Computed values

YPd2Si2 (space group No. 139), r2SCAN structure / GGA-PBEsol / mean Fermi velocity 6.61 ×10⁵ m/s
Hf2Ni3Si4 (space group No. 64), r2SCAN structure, axes a < c < b / GGA-PBEsol / mean Fermi velocity 3.87 ×10⁵ m/s
Pd5ZnSe (space group P4/mmm), r2SCAN structure / GGA-PBEsol / mean Fermi velocity 5.11 ×10⁵ m/s
CaGe (space group Cmcm), r2SCAN structure, axes c < a < b / GGA-PBEsol / mean Fermi velocity 5.10 ×10⁵ m/s